Computed values

compound  symmetry  case  method  energy of formation [eV]
4H-Ge  P63/mmc  neutral Ge vacancy (site 1 of 2), 32-atom cell, from the pure elements  DFT (PBEsol)  2.1